Computed values

Na3AlS3 (P21/c) was studied in r2SCAN shifted to the HSE06 gap, where its onset of direct absorption at 1 per μm equals 4.57 eV, its calculated onset above band gap equals 0.34 eV, its onset of direct absorption at 10 per μm equals 5.18 eV, its direct absorption at 589 nm equals 0.00 per μm and its efficiency of an ideal solar cell 0.5 μm thick by direct absorption equals 0.0 %. Tl5Br4Cl (Immm) was studied in r2SCAN+rVV10, where its formation energy equals -0.97 eV/atom. Within DFT-r2SCAN, BaLaMg10 (Pmmm) is found to have a width of hyperbolic range of 0.00 eV and a mean interband ε2 from 800 to 2500 nm of 41. Ag2HgGeS4 (Pc) was studied in DFT-r2SCAN, where its distance to the next valence band equals 0.00 eV. ScMg8 (I4/mmm) was studied in DFT-r2SCAN, where its interband ε2 (0.5 eV) equals 122, its interband ε2 (0.75 eV) equals 114, its interband ε2 (1 eV) equals 55, its interband ε2 (1.25 eV) equals 36, its interband ε2 (1.5 eV) equals 31 and its interband ε2 (2 eV) equals 18. RbTlAl2Br8 (R-3) was studied in r2SCAN+rVV10 shifted to the HSE06 gap, where its refractive index at long wavelengths equals 1.80, its electronic permittivity equals 3.24, its refractive index at 589 nm equals 1.84, its birefringence at long wavelengths equals 0.010, its birefringence at 589 nm equals 0.012 and its Abbe number equals 30. Within DFT-r2SCAN, SrPt2In5 (Immm) is found to have a colour CIELAB (L*) of 84, a colour CIELAB (a*) of 1, a colour CIELAB (b*) of 4 and a colour CIELAB (C*) of 4. TeSe2 (P1) was studied in r2SCAN+rVV10, where its nearest neighbours (Se–Se) equals 2.41 Å and its nearest neighbours (Te–Se) equals 2.59 Å. Within DFT-r2SCAN, MgRhIn4 (I4/mcm) is found to have a shear modulus of 20.1 GPa, a Young's modulus of 55.1 GPa, a Poisson ratio of 0.37, a density of 7.50 g/cm³, a hydrostatic bulk modulus of 71.2 GPa and a universal anisotropy index of 0.18. Within DFT-r2SCAN, Hf3CuBi (C2/m) is found to have a mean interband ε2 from 800 to 2500 nm of 32. Within r2SCAN+rVV10, In4Br7 (R-3m) is found to have a mean Bader charge (In) of 1.03 e and a mean Bader charge (Br) of -0.59 e. Ba2InRhO6 (Fm-3m) was studied in DFT-r2SCAN, where its magnetisation equals 0.17 T and its spin polarisation at Fermi level equals -100 %.